Within MACE-MPA-0 (machine-learned potential), CaY2O4 [Fd-3m] is found to have a formation energy per atom of -3.5 eV/atom.

Within SevenNet-0 (machine-learned potential), MnRu2Bi [Fm-3m] (remark: without LO-TO splitting) is found to have a maximum zone-center phonon frequency (no LO-TO splitting) of 176 1/cm.

Within r²SCAN, Mg2Ru2P [P4/mbm] is found to have a V/N of 16 Å³/atom.

Ga2AlN3 [I-4m2] (at 7.5 GPa) was studied in PBEsol (remark: without LO-TO splitting), where its maximum zone-center phonon frequency (no LO-TO splitting) equals 764 1/cm.

Within optB86b-vdW, MgAg2HfTe4 [I-42m] is found to have an average electron effective mass of 0.73 mₑ.

Within evGW@r2SCAN, AlIn3Ge2S2 [C2] is found to have a calculated E_gap of 1.2 eV.

Ta5WLi4 [Cmmm] was studied in MACE-MPA-0 (machine-learned potential) (remark: doubtful: it relaxed to a cell whose proportions differ from the given one's by over 8%), where its V/N equals 18 Å³/atom.

Sc2SnN [R-3m] was studied in PBEsol, where its formation energy per atom equals -1.4 eV/atom.